DFT results

gas-phase dissociation SnMe(OMe) → SnMe + OCH3 by r2SCAN-D4//ωB97X-D3(BJ) (remark: not checked against measurements) -> bond dissociation energy (BDE) at 0 K 3.23 eV